Sr3Tl5 [Cmcm], r2SCAN structure, axes b < a < c by HSE06 → mean Fermi velocity 5.29 ×10⁵ m/s
adsorbate-free InP(110), reaction As (adatom) + P (top layer) → As (top layer) + P (adatom) (incorporation of an adatom), cell area 1.47 nm² by r2SCAN+rVV10 → change in the cell's outward dipole (with As in the top layer, and the P atom that it displaced as an adatom nearby, from the slab with As as an adatom) -0.04 e Å
diamond cubic Si [Fd-3m, #227], (O_i–Se_Si) defect complex, net spin moment: 0 μB for charge +2, 1 μB for charge +1 by DD-r2SCAN → transition level above valence band (+2/+1) 0.52 eV, transition level below conduction band (+2/+1) 0.63 eV
Gd,F-codoped polar orthorhombic ZrO2 (Pca2₁) with Gd on 3.12% of cation sites and F on 1.56% of anion sites, 0 GPa, one Zr31GdO63F quasirandom supercell, spatially uniform +P to −P switching, tetragonal pathway by LDA (remark: not checked against measurements) → switching barrier 37.0 meV per formula unit, energy of the reversed state relative to the start, with the dopants left in place 2.8 meV per formula unit, spontaneous polarization (half the charge switched along c) 54.3 μC/cm²
isolated neutral Ne–Re diatomic system, zero of energy at infinitely separated atoms, lowest electronic state obtained by scalar-relativistic ωB97M-V (remark: not checked against measurements; lacks spin-orbit coupling, which matters here) → interaction energy (1.5 Å apart) 10.12 eV, interaction energy (1.6 Å apart) 7.196 eV, interaction energy (1.8 Å apart) 3.450 eV, interaction energy (2 Å apart) 1.791 eV, interaction energy (2.2 Å apart) 0.985 eV, interaction energy (2.4 Å apart) 0.552 eV
Ca-Nb co-doped wurtzite GaN with 4.17% Ca and 2.08% Nb on the cation sites, σ = 0, single SQS configuration, Ga45Ca2NbN48 by r2SCAN+rVV10 → effective coordination number of N 3.9, mean bond length of N 1.951 Å
wurtzite ZnO, point defect Nb_Zn by DD-RSH-CAM → zero phonon line (hole capture at charge +2) 3.13 eV, relaxation energy (hole capture at charge +2) 1.38 eV, mean phonon energy (hole capture at charge +2) 78 meV, lower bound on the Huang Rhys factor (hole capture at charge +2) 17.8, classical barrier to nonradiative capture (hole capture at charge +2) 0.55 eV, emission peak if radiative (hole capture at charge +2) 1.75 eV
4-layer stack of GaSe in AbbA BccB CaaC AbbA stacking, site letters run upward through the stack, cations lowercase and anions uppercase by optB86b-vdW (remark: not checked against measurements) → valence band maximum relative to the vacuum above -5.427 eV, conduction band minimum relative to the vacuum above -4.320 eV
gaseous SnH3Ph, name: trihydrido(phenyl)tin by PBE0-D3(BJ)//ωB97X-D3(BJ) (remark: not checked against measurements) → vertical ionization energy 9.04 eV, adiabatic ionization energy 8.74 eV
bare tungsten(110), reaction HfCl4 → HfCl3* + Cl* at a full inhibitor layer of methanethiol (bound by MeSH → CH3S* + ½ H2; 8.1 per nm²), less one molecule per cell,, 1.48 nm² periodic slab, gas held at 10 Pa by transition-state theory on optB88-vdW//r2SCAN+rVV10 (remark: not checked against measurements; a higher saddle may lie on the way; a lower path may exist; a product has no bond to the surface, and might desorb; an unconfirmed saddle; other bonds change too; the inhibitors move aside, over an unknown barrier; the reference layer relaxed to a lower form; with estimated vibrations) → log10 of the reverse rate constant in s⁻¹ (250 °C) 12.3
α-TeO2 [P4_12_12, #92], point defect H_i, best-case growth conditions for incorporation, μ_H = -0.77 eV with the elemental standard state as zero by r2SCAN with HSE06 band edges (remark: not checked against measurements) → formation energy with Fermi level at valence band top (charge +1) -1.57 eV, formation energy with Fermi level at valence band top (charge -1) 4.44 eV, formation energy with Fermi level in mid gap 0.51 eV
the aqueous equilibrium [Si(H2SiO4)(OH)3]⁻ ⇌ [SiO(H2SiO4)(OH)2]²⁻ + H⁺, ligand, in any protonation state: silicate by ωB97M-V/SMD//B3LYP-D4 with 12 explicit outer waters (remark: this method missed its lab check; the method's mean absolute error on like measurements is 1.6 log units) → pKa at 25 °C 12.0, standard Gibbs energy of reaction at 25 °C 68.7 kJ/mol
SiC [F-43m, #216], (111) ISF, periodic images 50 Å apart by r2SCAN (remark: not checked against measurements; a shift away from the gap comes only from the repetition; not converged with the faults' spacing) → calculated band gap narrowing 0.034 eV, valence band edge relative to the perfect crystal's 0.060 eV, conduction band edge relative to the perfect crystal's 0.026 eV
SF6 adsorbed on Mo(110), with half a layer of O in threefold hollows (2×1), coverage 0.89 per nm², intact by rev-vdW-DF2 (remark: not checked against measurements; at best metastable, as a reacted form is lower in r2SCAN+rVV10) → adsorption energy (negative if bound) -0.23 eV
wurtzite AlN with 33.3% Y on the cation sublattice, (0001) film, in-plane biaxial strain +3%, a single quasi-random Al32Y16N48 configuration by PBEsol (remark: not checked against measurements) → static permittivity perpendicular to c (at fixed strain) 11.62, static permittivity along c (at fixed strain) 16.25
freestanding anatase (I41/amd) TiO2 (112) slab with 6 cation layers, 1 × (2 N replacing 3 O) per surface in a 29 Å² cell by r2SCAN+rVV10 (remark: not checked against measurements) → polar displacement of the cations relative to the anions in the film's middle (in-plane magnitude) 0.042 Å, polar displacement of the cations relative to the anions in the film's middle (out-of-plane magnitude) 0.000 Å
bare copper(111), reaction AlMe2(OiPr) → AlMe(OiPr)* + Me* (AlMe2(OiPr) = isopropoxodimethylaluminium), surface cell area 0.88 nm² by r2SCAN+rVV10 (remark: not checked against measurements) → reaction energy (from the separated reactants to the adsorbed products) -1.48 eV
aqueous-phase Si–O bond scission in the SiO2 cluster model Si(OSiH3)2F-OSiH3 by HF in the presence of H3PO4, extra explicit H2O: 3, etchant: 1 mol/L, preassociated, mechanism: associative, path: alternative to lowest found by LC-ωPBE-D3(BJ)/SMD//B3LYP-D4 (remark: this method missed its lab check) → Gibbs energy barrier at 25 °C (largest rise from the reactants or any minimum reached first) 62.5 kJ/mol
SiO2 on Si(001) (model 3), Si dangling bond (backed by three Si, a centre of the Pb family) with added OH (charge 0; 0.3 Å into the Si from the interface; nearest its centre are O at 0.5 Å, H at 1.0 Å and Si at 1.3 Å) in a stack by PBEsol on HSE06 geometries (remark: atoms' shifts narrowly missed their lab check; one small model of the interface; includes a wider rearrangement of the stack; atoms move off their sites) → initial-state Si 2p binding-energy shift caused by the defect (one atom 1.3 Å from the defect's centre) 0.40 eV, initial-state O 1s binding-energy shift caused by the defect (one atom 2.7 Å from the defect's centre) 0.49 eV, initial-state Si 2p binding-energy shift caused by the defect (one atom 2.9 Å from the defect's centre) -0.07 eV, initial-state Si 2p binding-energy shift caused by the defect (one atom 3.1 Å from the defect's centre, the lower in value of 2 sorts there) -0.14 eV, initial-state Si 2p binding-energy shift caused by the defect (one atom 3.1 Å from the defect's centre, the higher in value of 2 sorts there) -0.05 eV, initial-state O 1s binding-energy shift caused by the defect (one atom 3.3 Å from the defect's centre) -0.06 eV
a-In-Ga-Zn-O (In:Ga:Zn = 1:4:1) containing an H_i defect, 174-atom model no. 5, E_F = E_CBM, chemical potential from ½H2 by HSE06 (relaxed in HSE06) (remark: a learned potential made the glass; the activation energy is too high, to judge by measurements) → lowest formation energy plus long-range migration barrier (charge +1) 0.66 eV
organosilicate glass (SiCOH) with CH3/Si = 1 (Si22C22O33H66 model), reaction Si-CH3 + HF → Si-F + CH4 of one molecule with one Si-CH3 bond, attack at the Si of one SiO3C1 unit, 1.85 Å bond picked for low final-state energy, leaving C attached to 3 H and 1 Si at 110°, 110° and 113° to this bond by r2SCAN+rVV10 (remark: the glass is a bond-switching model) → calculated gap of the cell at Γ (before the molecule comes) 5.91 eV, calculated gap of the cell at Γ (with the molecule beside it, before it reacts) 5.93 eV, calculated gap of the cell at Γ (at the transition state) 5.90 eV, calculated gap of the cell at Γ (in the product) 5.87 eV
step from cyclo[C(CH2CH3)(O)CHCHCHCH]* and O* (initial state) to cyclo[C(CH2CH3)(O)CHCCHCH]* and OH* (final state) on the Ir(211) facet by optB88-vdW//rev-vdW-DF2 (remark: the same calculation in rev-vdW-DF2 missed its lab check) → activation barrier from the separately adsorbed reactants 2.11 eV
clean Si0.5Ge0.5(001)-2×1, reaction PH3(g) → PH2* + H* (dissociative adsorption) at the two atoms of one dimer (bare Si and bare Si), 2.46 nm² cell by rev-vdW-DF2//r2SCAN+rVV10 (remark: r2SCAN+rVV10 missed its lab check on barriers; one random arrangement of the alloy) → activation barrier (from the adsorbed state) 0.84 eV, transition-state energy (relative to the separated reactants) -0.35 eV, reverse barrier 1.69 eV
Si3N4, Si primary knock-on atom (PKA), β-Si3N4 structure, PKA coordinated by 4 N, 182-atom supercell, 0 K, recoil direction [-0.11 -0.13 0.24 1], 23° from the direction to a bonded neighbor, impact parameter 0.7 Å with the N atom 1.6 Å ahead by r2SCAN molecular dynamics → farthest excursion of the struck atom (after a recoil of 42.8 eV) 2.30 Å, farthest excursion of the struck atom (after a recoil of 51.4 eV) 2.53 Å, farthest excursion of the struck atom (after a recoil of 56.3 eV) 2.64 Å, farthest excursion of the struck atom (after a recoil of 61.6 eV) 2.74 Å
isolated neutral Ag–Cs diatomic system, zero of energy at infinitely separated atoms, lowest electronic state obtained by scalar-relativistic r2SCAN (remark: not checked against measurements) → interaction energy (0.35 Å apart) 9400.6 eV, interaction energy (0.4 Å apart) 6548.0 eV, interaction energy (0.45 Å apart) 4742.2 eV, interaction energy (0.5 Å apart) 3511.5 eV, interaction energy (0.6 Å apart) 1980.2 eV, interaction energy (0.7 Å apart) 1155.4 eV
amorphous-phase InGaZnO4, Ga atom (bonded to 4 O; 3.67 Å from the defect) at interstitial H (charge +1; as a hydroxyl; nearest metals Ga at 2.6 Å, In at 2.6 Å, Zn at 2.6 Å, Zn at 2.9 Å and Ga at 3.2 Å) by r2SCAN (remark: such values missed their lab check; a learned potential made the glass; includes a lasting rearrangement of the glass; the sign means little, as η is near 1) → quadrupole coupling C_Q of ⁷¹Ga 15.8 MHz, field-gradient asymmetry η 0.97
TiF2Cl⁺ → F⁺ + TiFCl in the gas phase by ωB97M-V//ωB97X-D3(BJ) (remark: not checked against measurements) → dissociation energy at 0 K 14.21 eV
Ti6Ge5 [Ibam, #72], at the r2SCAN equilibrium geometry, lattice constants ordered c < a < b by r2SCAN + spin-orbit coupling → mean Fermi velocity 1.85 ×10⁵ m/s
Li-Si co-doped wurtzite AlN with 8.33% Li and 16.7% Si on the cation sites, σ = 0, single SQS configuration, Al36Si8Li4N48 by PBEsol (remark: not checked against measurements) → lattice constant a 3.091 Å, lattice constant c 4.958 Å
gaseous Fe(CO)3(SMe2), name: tricarbonyl(dimethyl sulfide)iron by ωB97X-D3(BJ) (remark: a ground state's spin is unsure) → Fe-C distance (center to ligand) 1.838 Å, Fe-S distance 2.317 Å, C-Fe-C angle 99 degrees, smallest C-Fe-S angle 117 degrees, largest C-Fe-S angle 119 degrees
gaseous SO3, name: sulfur trioxide by PBE0-D3(BJ)//ωB97X-D3(BJ) → vertical ionization energy 12.77 eV
isolated neutral Fe–Ni diatomic system, zero of energy at infinitely separated atoms, lowest electronic state obtained by scalar-relativistic PBE0 (remark: not checked against measurements) → interaction energy (1.2 Å apart) 23.96 eV, interaction energy (1.3 Å apart) 14.46 eV, interaction energy (1.4 Å apart) 8.199 eV, interaction energy (1.5 Å apart) 4.254 eV, interaction energy (1.6 Å apart) 1.867 eV, interaction energy (1.8 Å apart) -0.342 eV